Calculated properties

We ran r²SCAN+rVV10//rev-vdW-DF2 on CpH(ads) → Cp(ads) + H(ads) on Rh(211) (remark: the same calculation in rev-vdW-DF2 missed its lab check; the slab's lower magnetic state isn't used) and found that its activation energy (Ea) relative to the adsorbed reactant state is 0.55 eV and its transition-state energy referenced to the vapor-phase reactant is -2.58 eV. When the abstraction reaction Al(CH3)2Cl + H → Al(CH2)(CH3)Cl + H2 in the gas phase is calculated with PBE0-D3(BJ)//ωB97X-D3(BJ), the enthalpy change of the reaction at 298 K is -12.9 kJ/mol. We ran ωB97M-V//r²SCAN+rVV10 on the reaction Co(hfac)2* → Co vacancy + Co(hfac)2(g) at a top Co atom (originally bonded to 5 Cl) on CoCl2(10-14) (1.49 nm² cell) (remark: not checked against measurements; another spin state is close in energy; crowded by its periodic images) and found that its E_des of the etch product is 2.01 eV. We ran ωB97M-V//PBE0-D3(BJ) on the gas-phase reaction Sb(NMe2)3 + NH3 → Sb(NH2)(NMe2)2 + HNMe2 (remark: not checked against measurements; the barrier from the reactants' complex may be much higher) and found that its HTS − ΣH(separated reactants) at 298 K, one step is 75.9 kJ/mol, its single-step activation free energy from separated reactants at 298 K and 1 bar is 123 kJ/mol, its single-step activation free energy from separated reactants at 500 K and 1 bar is 155 kJ/mol and its single-step activation free energy from separated reactants at 700 K and 1 bar is 185 kJ/mol. When an O atom (bonded to 2 In and 2 Zn; 3.68 Å from the defect) at an O vacancy holding one H (charge -1; as H on metal; the missing O was bonded to 1 In and 3 Zn; nearest metals Zn at 1.5 Å, Zn at 2.0 Å, Zn at 2.1 Å, In at 2.1 Å and In at 3.5 Å) in amorphous InZnO_x (In/Zn = 1/3) is calculated with r2SCAN (remark: not checked against measurements; a learned potential made the glass; it may ionize in a larger cell; metals trap two of the electrons, and in HSE06 such forms are almost never as stable as charge +1; without the cell's charged background, about 0.2 eV higher per unit of positive charge; with the core hole its sign may differ), the initial-state O 1s core-level binding energy shift relative to the O average in the defect-free film is -0.18 eV and the ΔEB(O 1s, initial state) with respect to the same site in the defect-free cell is -0.26 eV. We ran CCSD(T)//ωB97X-D3(BJ) on the H-loss channel forming CO2⁻ in DEA to gaseous O2CH (parent molecule: the neutral radical of the formato ligand) (remark: not checked against measurements) and found that its reaction threshold energy from thermochemistry at 0 K is -0.09 eV. We ran r²SCAN ΔSCF on r²SCAN+rVV10 geometries on a Si atom (bonded to 4 F, and to 2 O of the surface) of intact adsorbed SiF4 on amorphous HfO2 with 6.7 OH per nm² (coverage 0.84 per nm²) (remark: its lab check passed, but had no case like this; one small patch, and a learned potential made the glass) and found that its binding energy Eb of the silicon 2p3/2 level with respect to the vacuum level of the surface without adsorbates (calibrated to one measured line) is 108.00 eV. When the reaction Si-CH3 + HF → Si-F + CH4 of one molecule with one Si-CH3 bond in amorphous hydrogenated silicon carbide (a-SiC:H) containing 42 at.% hydrogen (Si40C44H60 model) (at one 1.85 Å bond picked for a low transition state, with the attacked Si bonded to 4 C, and the leaving C to 3 H and 1 Si at angles of 105°, 111° and 116° to the bond) is calculated with r²SCAN on r²SCAN+rVV10 geometries (remark: not checked against measurements; the glass is a bond-switching model), the pre-reactive complex energy relative to the separated reactants (free molecule and empty glass) is -0.33 eV. When the reaction P=O + HF → P(F)-OH of one molecule with one P=O bond in BPSG oxide with atomic ratios B/Si = 3/14 and P/Si = 2/14 (simulation cell Si28B6P4O75) (at one 1.46 Å bond picked for a low transition state and for a low product, with the attacked P bonded to 4 O, and the double bond's O to 1 P) is calculated with rev-vdW-DF2 on r²SCAN+rVV10 geometries (remark: not checked against measurements; the glass is a bond-switching model), the pre-reactive complex energy relative to the separated reactants (free molecule and empty glass) is -0.33 eV. We ran PBEsol on Cu on Al's site in Al3Nb [I4/mmm] (the 4d Al site, D022 structure) (remark: not checked against measurements) and found that its formation energy above that of the most favorable Cu site, at the Al-rich extreme where the formation energy of a native defect falls to zero is 1.12 eV, its formation energy above that of the most favorable Cu site, at the Nb-rich extreme where the formation energy of a native defect falls to zero is 0.00 eV and its defect formation energy relative to the lowest-energy Cu site, with chemical potentials halfway between their extremes is 0.00 eV. We ran r²SCAN with semicore states on an O atom (bonded to 1 In, 1 Ga and 2 Zn at 1.87 to 2.54 Å) in amorphous mixed oxide of indium, gallium and zinc in the atomic proportions 1:3:2 (defect-free, quenched sample 4) (remark: such values missed their lab check; a learned potential made the glass) and found that its nuclear quadrupole coupling constant C_Q of ¹⁷O is -4.01 MHz. When an O atom (bonded to 2 Ga and 1 Zn at 1.81 to 2.08 Å) in InGaZnO4 in the amorphous state (defect-free, quenched sample 5) is calculated with LAK on r²SCAN geometries (remark: such values missed their lab check; a learned potential made the glass), the nuclear quadrupole coupling constant C_Q of ¹⁷O is 3.17 MHz. When random substitution of carbon by nitrogen in TaC [Fm-3m] (5.8 per 100 lattice sites, or 12% of the C sites) is calculated with LDA on PBEsol geometries, the DOS at EF is 0.32 states/(eV atom). When one Zn atom on free-standing monolayer 1T-SnS2 with two S vacancies, one in each face and as close as they can be is calculated with RPBE on r²SCAN+rVV10 geometries (remark: not checked against measurements), the through-plane migration barrier across the sheet from the landing site is 0.71 eV. We ran a collision-limit estimate on PBE0-D3(BJ) on the gas-phase reaction ZnFCl → ZnF + Cl (remark: not checked against measurements) and found that its upper-bound log10 k(p→∞) at 200 °C, with k in s⁻¹ is -29.8, its upper-bound log10 k(p→∞) at 300 °C, with k in s⁻¹ is -21.7 and its upper-bound log10 k(p→∞) at 400 °C, with k in s⁻¹ is -16.1. When the Cu(110)/wz-AlN(0001)/Cu(110) heterostructure under short-circuit conditions (8 cation planes thick, fcc Cu strained to fit the film, abrupt single-domain model, at the interface that the polarization points away from) is calculated with r²SCAN+rVV10 (remark: not checked against measurements), the areal density of contacts between nitrogen in the film and copper in the electrode is 13.2 per nm², the closest N(film)···Cu(electrode) contact is 1.92 Å, the average N(film)–Cu(electrode) contact distance is 2.03 Å, the areal density of contacts between aluminum in the film and copper in the electrode is 19.2 per nm², the closest Al(film)···Cu(electrode) contact is 2.54 Å and the average Al(film)–Cu(electrode) contact distance is 2.81 Å.